| crystal | case | method | remark | result |
|---|---|---|---|---|
| SiF(CH3)3* on Pt(111) | - | rev-vdW-DF2 | - | zero-point energy change on adsorption -0.04 eV; net Bader charge on the adsorbate 0.02 e; work function change on adsorption (one adsorbate per 1.29 nm²) 0.17 eV; highest harmonic wavenumber of the adsorbate 3025 cm-1 |
| CH3CH2CH3(ads) on Si-terminated WSi2(112), tetragonal phase | - | rev-vdW-DF2 | - | zero-point energy change on adsorption 0.01 eV; net Bader charge on the adsorbate -0.04 e; work function change on adsorption (one adsorbate per 1.24 nm²) -0.06 eV; highest harmonic wavenumber of the adsorbate 2994 cm-1 |
| Al(N(CH3)2)2(acac) adsorbed on Al-terminated RuAl(100) | acac: acetylacetonate | rev-vdW-DF2 | - | zero-point energy change on adsorption 0.01 eV; net Bader charge on the adsorbate -1.88 e; work function change on adsorption (one adsorbate per 1.61 nm²) -0.23 eV; highest harmonic wavenumber of the adsorbate 3048 cm-1 |
| HCl adsorbed on Ni/Si-terminated NiSi(111) | - | rev-vdW-DF2 | - | zero-point energy change on adsorption 0.02 eV; net Bader charge on the adsorbate -0.06 e; work function change on adsorption (one adsorbate per 1.16 nm²) 0.16 eV; highest harmonic wavenumber of the adsorbate 2444 cm-1 |
| WO2* on W(110) | - | rev-vdW-DF2 | - | zero-point energy change on adsorption 0.03 eV; net Bader charge on the adsorbate -1.19 e; work function change on adsorption (one adsorbate per 1.14 nm²) -0.01 eV; highest harmonic wavenumber of the adsorbate 645 cm-1 |
| CpH adsorbed on Si-terminated NiSi2(111) | - | rev-vdW-DF2 | - | zero-point energy change on adsorption 0.06 eV; net Bader charge on the adsorbate -0.98 e; work function change on adsorption (one adsorbate per 1.15 nm²) -0.46 eV; highest harmonic wavenumber of the adsorbate 3100 cm-1 |
| AlHF2 adsorbed on the Al-terminated Al3Ti(110) surface | - | rev-vdW-DF2 | - | zero-point energy change on adsorption 0.02 eV; net Bader charge on the adsorbate -1.06 e; work function change on adsorption (one adsorbate per 1.4 nm²) 0.33 eV; highest harmonic wavenumber of the adsorbate 1841 cm-1 |
| MoOCl adsorbed on the Si-terminated Mo3Si(110) surface | - | rev-vdW-DF2 | - | zero-point energy change on adsorption 0.04 eV; net Bader charge on the adsorbate -0.98 e; work function change on adsorption (one adsorbate per 1.35 nm²) 0.36 eV; highest harmonic wavenumber of the adsorbate 525 cm-1 |
| H2O2* on Ir(111) | - | rev-vdW-DF2 | - | zero-point energy change on adsorption 0.02 eV; net Bader charge on the adsorbate 0.01 e; work function change on adsorption (one adsorbate per 1.03 nm²) -0.08 eV; highest harmonic wavenumber of the adsorbate 3456 cm-1 |
| SiH2Br2 adsorbed on Mo(321) | - | rev-vdW-DF2 | some starts fell apart, so it may be short-lived | zero-point energy change on adsorption -0.03 eV; net Bader charge on the adsorbate -0.13 e; work function change on adsorption (one adsorbate per 1.11 nm²) -0.64 eV; highest harmonic wavenumber of the adsorbate 2143 cm-1 |
| atomic F adsorbed on Si-terminated ZrSi2(021) (axes c < a < b) | - | rev-vdW-DF2 | - | zero-point energy change on adsorption 0.05 eV; net Bader charge on the adsorbate -0.86 e; work function change on adsorption (one adsorbate per 0.92 nm²) -0.03 eV; highest harmonic wavenumber of the adsorbate 472 cm-1 |
| CH3Cl adsorbed on the Si-terminated HfSi(210) surface (b < c < a) | - | rev-vdW-DF2 | - | zero-point energy change on adsorption 0.03 eV; net Bader charge on the adsorbate -0.05 e; work function change on adsorption (one adsorbate per 1.07 nm²) -0.64 eV; highest harmonic wavenumber of the adsorbate 3087 cm-1 |
| adsorbed CH3 on Al-terminated θ-CuAl2(001) | - | rev-vdW-DF2 | - | zero-point energy change on adsorption 0.13 eV; net Bader charge on the adsorbate -0.72 e; work function change on adsorption (one adsorbate per 1.46 nm²) 0.09 eV; highest harmonic wavenumber of the adsorbate 3010 cm-1 |
| Ru(EtCp)2 adsorbed on Ru(0001) | - | rev-vdW-DF2 | - | zero-point energy change on adsorption -0.08 eV; net Bader charge on the adsorbate 0.02 e; work function change on adsorption (one adsorbate per 1.59 nm²) -1.31 eV; highest harmonic wavenumber of the adsorbate 3149 cm-1 |
| SiBr2(ads) on hex. MoSi2(10-11) (Si-term.) | - | rev-vdW-DF2 | some starts fell apart, so it may be short-lived | zero-point energy change on adsorption 0.04 eV; net Bader charge on the adsorbate -0.19 e; work function change on adsorption (one adsorbate per 1.07 nm²) 0.22 eV; highest harmonic wavenumber of the adsorbate 414 cm-1 |
| NO adsorbed on Al-terminated Al3Ta(110) | - | rev-vdW-DF2 | - | zero-point energy change on adsorption 0.05 eV; work function change on adsorption (one adsorbate per 1.4 nm²) 0.34 eV; highest harmonic wavenumber of the adsorbate 820 cm-1 |